Calculated properties

| formula | space group | system | functional | result |
|---|---|---|---|---|
| CuAu-I ordered In0.5Ga0.5As | No. 115 | iridium atom occupying a gallium lattice site, N↑ − N↓ equivalent to 0 μB at q = +2 and 1 μB at q = +1 | HISS | mass-weighted displacement ΔQ between the charge states (+2/+1) 2.99 amu^½ Å; largest displacement of an atom between the charge states (+2/+1) 0.12 Å |
| 4H-SiC | - | silver atom occupying a silicon lattice site, at the h site of Si, total magnetic moment 1 μ_B for q = -2 and 0 μ_B for q = -3, metastable configuration for q = -3 | hybrid DFT (HSE06) | mass-weighted displacement ΔQ between the charge states (-2/-3) 0.60 amu^½ Å; largest displacement of an atom between the charge states (-2/-3) 0.04 Å |